{"formula": "Ti₆NbMoC₄", "sg": "R3m", "xc": "r2SCAN", "electronic DOS in a window of about ±0.4 eV centered on the Fermi energy [states/eV per atom]": 0.685}
{"formula": "Heusler HfCu₂Al", "sg": "Fm-3m", "case": "neutral missing aluminum atom (VAl), 32-atom cell", "xc": "GAM", "electronic DOS in a window of about ±0.4 eV centered on the Fermi energy [states/eV per atom]": 0.329}
{"formula": "Ta₂WMo₅N₈", "sg": "P3m1", "case": "phosphorus on the nitrogen site (PN) (site 3 of 8), 4.17% P", "xc": "PBEsol", "electronic DOS in a window of about ±0.4 eV centered on the Fermi energy [states/eV per atom]": 0.379}
{"formula": "Ti₅Sn₃", "sg": "P6₃/mcm", "case": "bismuth on the tin site (BiSn), 1 in 12", "xc": "HSE06", "electronic DOS in a window of about ±0.4 eV centered on the Fermi energy [states/eV per atom]": 0.527}
{"formula": "LaScP", "sg": "I4/mmm", "xc": "PBEsol", "electronic DOS in a window of about ±0.4 eV centered on the Fermi energy [states/eV per atom]": 1.213, "isotropic shear modulus μ (Hill approximation) [GPa]": 29.97, "Young's modulus (Voigt–Reuss–Hill average) [GPa]": 79.23, "elastic modulus C11 [GPa]": 113.6, "elastic modulus C12 [GPa]": 49.00, "elastic modulus C13 [GPa]": 55.45}
{"formula": "MgFeIr2", "sg": "P4/mmm", "case": "neutral Fe-on-Ir antisite, 32-atom cell", "xc": "LDA", "electronic DOS in a window of about ±0.4 eV centered on the Fermi energy [states/eV per atom]": 0.934, "spin polarization near EF [%]": -1.20, "net spin magnetic moment per cell [μ_B]": 1.808, "maximum site-projected spin moment [μ_B]": 2.202}
{"formula": "HfC₂", "sg": "Cmmm", "xc": "r2SCAN", "electronic DOS in a window of about ±0.4 eV centered on the Fermi energy [states/eV per atom]": 0.163}
{"formula": "α′-Ag₃In", "sg": "Pm-3m", "case": "arsenic on the indium site (AsIn), 1 in 8", "xc": "HSE06", "electronic DOS in a window of about ±0.4 eV centered on the Fermi energy [states/eV per atom]": 0.295}
{"formula": "SrMnGa₂Ge", "sg": "P2/m", "xc": "r2SCAN+rVV10", "electronic DOS in a window of about ±0.4 eV centered on the Fermi energy [states/eV per atom]": 0.405, "spin polarization near EF [%]": 16.16, "maximum site-projected spin moment [μ_B]": 2.201}
{"formula": "Cu₂Te", "sg": "C2/m", "xc": "optB88-vdW", "electronic DOS in a window of about ±0.4 eV centered on the Fermi energy [states/eV per atom]": 0.230}
{"formula": "IrAl3", "sg": "P63/mmc", "xc": "PBEsol", "electronic DOS in a window of about ±0.4 eV centered on the Fermi energy [states/eV per atom]": 0.227}
{"formula": "Cu₂SiSe₄", "sg": "I-42m", "xc": "HSE06", "electronic DOS in a window of about ±0.4 eV centered on the Fermi energy [states/eV per atom]": 0.592}
{"formula": "Ba₃Ti₂InO₉", "sg": "P-3m1", "case": "neutral missing titanium atom (VTi), 30-atom cell", "xc": "HSE06", "electronic DOS in a window of about ±0.4 eV centered on the Fermi energy [states/eV per atom]": 0.176, "spin polarization near EF [%]": -80.17, "net spin magnetic moment per cell [μ_B]": 6, "maximum site-projected spin moment [μ_B]": 0.969}
{"formula": "Hf₂TaS₃Se₃", "sg": "P3m1", "case": "neutral missing selenium atom (VSe) (site 3 of 3), 36-atom cell", "xc": "rVV10", "electronic DOS in a window of about ±0.4 eV centered on the Fermi energy [states/eV per atom]": 0.415}
{"formula": "In2AlSb3", "sg": "Pmmn", "case": "neutral F interstitial, 24-atom cell", "xc": "HSE06", "electronic DOS in a window of about ±0.4 eV centered on the Fermi energy [states/eV per atom]": 0.282}
{"formula": "YRhAu₂", "sg": "I4/mmm", "case": "neutral native rhodium interstitial (Rhᵢ), 36-atom cell", "xc": "N12", "electronic DOS in a window of about ±0.4 eV centered on the Fermi energy [states/eV per atom]": 0.446}
{"formula": "HfTa5C5", "sg": "C2/m", "case": "neutral N interstitial, 33-atom cell", "xc": "optB88-vdW", "electronic DOS in a window of about ±0.4 eV centered on the Fermi energy [states/eV per atom]": 0.310}
{"formula": "full-Heusler MnCo₂Si", "case": "antimony on the silicon site (SbSi), 1 in 8", "xc": "HSE06", "electronic DOS in a window of about ±0.4 eV centered on the Fermi energy [states/eV per atom]": 0.262, "spin polarization near EF [%]": 26.50, "net spin magnetic moment per cell [μ_B]": 41.33, "maximum site-projected spin moment [μ_B]": 3.547}
{"formula": "FeCo₃Ni", "sg": "R3m", "case": "chromium on the iron site (CrFe), 1 in 7", "xc": "r2SCAN", "remark": "doubtful", "electronic DOS in a window of about ±0.4 eV centered on the Fermi energy [states/eV per atom]": 0.847, "spin polarization near EF [%]": -66.01, "net spin magnetic moment per cell [μ_B]": 56.31, "maximum site-projected spin moment [μ_B]": 3.030}
{"formula": "InGa₅N₅Sb", "sg": "P3m1", "xc": "r2SCAN-L", "electronic DOS in a window of about ±0.4 eV centered on the Fermi energy [states/eV per atom]": 0.102}
{"formula": "BaMgAg", "sg": "Pnma", "xc": "r2SCAN+SOC", "electronic DOS in a window of about ±0.4 eV centered on the Fermi energy [states/eV per atom]": 0.655}
{"formula": "Ge₃Si₂C", "sg": "I-4m2", "case": "neutral missing germanium atom (VGe) (next to 4 Si), 54-atom cell", "xc": "HISS", "electronic DOS in a window of about ±0.4 eV centered on the Fermi energy [states/eV per atom]": 0.043}
{"formula": "NiCuSn₂", "sg": "Pmma", "xc": "GAM", "electronic DOS in a window of about ±0.4 eV centered on the Fermi energy [states/eV per atom]": 0.470}
{"formula": "Hf₃TiSSe₇", "sg": "P3m1", "xc": "rVV10", "remark": "doubtful: the average over energy may be far from the value at the Fermi level itself, and can even change the other way", "electronic DOS in a window of about ±0.4 eV centered on the Fermi energy [states/eV per atom]": 0.199}